First-principles data

At the r²SCAN level, MgSn2O3 (space group Pnma, no. 62) (temp. 300 K) shows a phonon frequency below which 50% of the heat is carried of 50 cm⁻¹ and a phonon frequency below which 90% of the heat is carried of 122 cm⁻¹.
At the r²SCAN level, PdZrF6 (space group R-3, no. 148) (temp. 300 K) shows a phonon frequency below which 50% of the heat is carried of 47 cm⁻¹ and a phonon frequency below which 90% of the heat is carried of 111 cm⁻¹.
At the r2SCAN+U level, CoAsO4 (space group I41md, no. 109) (temp. 300 K) shows a phonon frequency below which 50% of the heat is carried of 128 cm⁻¹ and a phonon frequency below which 90% of the heat is carried of 280 cm⁻¹.
According to r2SCAN+rVV10, TaOI2 (space group C2/m, no. 12) (temp. 600 K) has a phonon frequency below which 50% of the heat is carried of 64 cm⁻¹ and a phonon frequency below which 90% of the heat is carried of 238 cm⁻¹.